Simulation summary

With HSE06 on r2SCAN geometries, we obtain for an O atom (bonded to 1 In, 1 Ga and 2 Zn; 3.26 Å from the defect) at interstitial H (charge -1; as a hydroxyl; nearest metals Zn at 2.4 Å, Zn at 2.4 Å, In at 2.5 Å, Ga at 2.6 Å and In at 2.6 Å) in non-crystalline InGaZnO₄ formed by cooling at 270 kelvin per picosecond (remark: such values missed their lab check; a learned potential made the glass; metals trap two of the electrons, and in HSE06 such forms are almost never as stable as charge +1) an electric quadrupole coupling constant C_Q of the O-17 nucleus of -3.51 MHz.